Simulation summary

## (101̄0) Mg₃Y₃PtSi₂ surface [P6̄2m, No. 189], 12.4 Å slab
SCAN+rVV10 results
remark: doubtful: it includes the strain energy of another functional's geometry
surface energy per unit area: 1.49 J m⁻²

## InGaSe₂Te₂ [P1, No. 1]
DFT (r2SCAN) results
remark: doubtful
directionally averaged hole effective mass (harmonic mean): 0.398 m_e

## (001) YFeF₆ surface [Fm3̄m, No. 225], 8.2 Å slab
DFT (r2SCAN) results
maximum local spin moment: 4.029 μB

## (101̄0) TiCu₂ surface [P6/mmm, No. 191], 7.3 Å slab
r2SCAN+D3(BJ)-ATM results
vacuum work function: 4.84 eV